Computed values

formula & symmetry & method & result \\
\hline
BaSrAgSn & F-43m & DFT-r2SCAN & mean Bader effective charge Q_B of Ba 1.15 e; mean Bader effective charge Q_B of Sr 1.35 e; mean Bader effective charge Q_B of Ag -0.84 e; mean Bader effective charge Q_B of Sn -1.66 e \\
BaCu2Sb2 & I4/mmm & DFT-r2SCAN & mean Bader effective charge Q_B of Ba 1.28 e; mean Bader effective charge Q_B of Cu -0.07 e; mean Bader effective charge Q_B of Sb -0.57 e \\
C9H7BrN2O & P2_1/c & r2SCAN+rVV10 & mean Bader effective charge Q_B of C 0.36 e; mean Bader effective charge Q_B of H 0.08 e; mean Bader effective charge Q_B of O -1.19 e; mean Bader effective charge Q_B of N -1.27 e; mean Bader effective charge Q_B of Br -0.06 e \\
MgPd4Bi & C2/m & DFT-r2SCAN & mean Bader effective charge Q_B of Mg 1.61 e; mean Bader effective charge Q_B of Pd -0.49 e; mean Bader effective charge Q_B of Bi 0.36 e \\
ScNb3(PO4)6 & R3 & DFT-r2SCAN & mean Bader effective charge Q_B of Sc 2.25 e; mean Bader effective charge Q_B of Nb 3.04 e; mean Bader effective charge Q_B of P 3.92 e; mean Bader effective charge Q_B of O -1.45 e \\
Ca4Au3Al & Pmm2 & DFT-r2SCAN & mean Bader effective charge Q_B of Ca 1.37 e; mean Bader effective charge Q_B of Au -1.72 e; mean Bader effective charge Q_B of Al -0.34 e \\
RbMg2TlBi2 & P4mm & r2SCAN+rVV10 & mean Bader effective charge Q_B of Rb 0.74 e; mean Bader effective charge Q_B of Mg 1.50 e; mean Bader effective charge Q_B of Tl 0.22 e; mean Bader effective charge Q_B of Bi -1.97 e \\
La2AuZn3 & Fmmm & DFT-r2SCAN & mean Bader effective charge Q_B of La 1.44 e; mean Bader effective charge Q_B of Au -1.37 e; mean Bader effective charge Q_B of Zn -0.50 e \\
NbRuGe & Pnma & DFT-r2SCAN & mean Bader effective charge Q_B of Nb 1.23 e; mean Bader effective charge Q_B of Ru -0.75 e; mean Bader effective charge Q_B of Ge -0.48 e \\
MgZr2Sn & I4/mmm & DFT-r2SCAN & mean Bader effective charge Q_B of Zr 0.34 e; mean Bader effective charge Q_B of Sn -1.94 e \\
FePd4Au3 & P4/mmm & DFT-r2SCAN & mean Bader effective charge Q_B of Fe 0.78 e; mean Bader effective charge Q_B of Pd -0.12 e; mean Bader effective charge Q_B of Au -0.11 e \\
DyMoO4F & P2_1/c & DFT-r2SCAN & mean Bader effective charge Q_B of Dy 2.33 e; mean Bader effective charge Q_B of Mo 2.77 e; mean Bader effective charge Q_B of O -1.08 e; mean Bader effective charge Q_B of F -0.80 e \\
CuFe3(PO4)4 & Pm & r2SCAN+U & mean Bader effective charge Q_B of Cu 1.40 e; mean Bader effective charge Q_B of Fe 2.03 e; mean Bader effective charge Q_B of P 3.88 e; mean Bader effective charge Q_B of O -1.44 e \\
CsSmS2 & P6_3/mmc & r2SCAN+rVV10 & mean Bader effective charge Q_B of Cs 0.78 e; mean Bader effective charge Q_B of Sm 1.96 e; mean Bader effective charge Q_B of S -1.37 e \\
Cu2Ag7 & C2/m & DFT-r2SCAN & mean Bader effective charge Q_B of Cu 0.08 e; mean Bader effective charge Q_B of Ag -0.02 e \\
CaPtIn6 & P4/mmm & DFT-r2SCAN & mean Bader effective charge Q_B of Ca 1.41 e; mean Bader effective charge Q_B of Pt -1.31 e; mean Bader effective charge Q_B of In -0.02 e \\